compound; space group; functional; result
sodium lutetium tetrafluoride (NaLuF4); #12; r2SCAN; calculated smallest direct gap 7.25 eV
Sr7Al6HfO18; #148; r2SCAN; calculated smallest direct gap 4.75 eV
B2O3NH3; #4; HSE06+D3; "calculated smallest direct gap 6.98 eV; calculated density 1.80 g/cm3; formation energy ΔEcp relative to the most competing phases 89 meV/atom"
Cs2MgCl4; Fd-3m; r2SCAN; calculated smallest direct gap 5.00 eV
TcH8As4O16; P-1; HSE06+D3; "calculated smallest direct gap 3.40 eV; calculated density 3.50 g/cm3; formation energy ΔEcp relative to the most competing phases 31 meV/atom"
LuInO3; #148; r2SCAN; calculated smallest direct gap 3.36 eV
zincblende Sn0.5Si0.5; -; HSE06; calculated smallest direct gap 1.38 eV
Ba3Bi2; #62; HSE06; calculated smallest direct gap 0.69 eV